harmonic transition-state theory on rev-vdW-DF2 predicts that the reaction SiOC(CH3)(CHC(CH3)(O))* → acac* + Si* on Ni/Si-terminated NiSi(010) (axes b < a < c) (acac: acetylacetonate) (remark: this method missed its lab check on barriers) has a log10 of the forward rate constant in s⁻¹ (200 °C) of 3.6, a log10 of the forward rate constant in s⁻¹ (300 °C) of 5.3, a log10 of the forward rate constant in s⁻¹ (400 °C) of 6.4 and a log10 of the backward rate constant in s⁻¹ (300 °C, per site at unit coverages) of 1.3.